First-principles data

r2SCAN meta-GGA gives the H interstitial (H$_{\mathrm{i}}$) in rhombohedral AlB$_6$TiW (R3m, No. 160) an interstitial hydrogen binding energy of -2.28 eV, a volume change on inserting one H atom of 4.5 Å^3 and a difference in total cell magnetic moment (with minus without one interstitial H atom) of 0.00 Bohr magnetons.

r2SCAN+rVV10 predicts that orthorhombic CuKS$_4$Y$_2$ (Cmcm, No. 63) has a heat of formation of -1.95 eV atom⁻¹.

r2SCAN meta-GGA gives rhombohedral O$_2$RaSr (R$\bar{3}$m, No. 166) a cell volume per atom of 20.2 Å³/atom.

r2SCAN+rVV10 predicts that orthorhombic BNb$_3$S (Cmcm, No. 63) has a cell volume per atom of 14.9 Å³/atom.

r2SCAN meta-GGA gives orthorhombic AlAsO$_4$ (aluminum orthoarsenate) (Cmcm, No. 63) a calculated bandgap of 3.85 eV.

r2SCAN meta-GGA gives the (210) surface plane of cubic BPbY$_3$ (Pm$\bar{3}$m, No. 221) a specific surface energy of 1.38 J m⁻².

r2SCAN meta-GGA predicts that hexagonal Lu$_2$Pr$_3$Pt$_3$ (P6$_3$/mcm, No. 193) has a cell volume per atom of 25.1 Å³/atom.

r2SCAN meta-GGA gives LaTeBr (Pnma) a cell volume per atom of 30.8 Å³/atom.

r2SCAN meta-GGA gives CaThGe3 (P-4m2) a cell volume per atom of 23.8 Å³/atom.

r2SCAN meta-GGA gives rhombohedral Na$_3$NO$_4$ (trisodium orthonitrate) (R3c, No. 161) a heat of formation of -1.11 eV atom⁻¹.

r2SCAN+rVV10 gives rhombohedral Ag$_3$As$_2$Rb$_3$ (R$\bar{3}$m, No. 166) a net spin moment of 0.00 μB/atom.

PET-MAD, on a structure that it relaxed and DFT didn't predicts that the (100) surface of TbNi4Sn (F-43m) has a ΔE$_{ads}$ of C* (MLFF energy, MLFF-optimised geometry) of 1.99 eV, a ΔE$_{ads}$ of O* (MLFF energy, MLFF-optimised geometry) of -0.81 eV and an E$_{ads}$(C) − E$_{ads}$(O) (MLIP relaxation and energies) of 2.80 eV.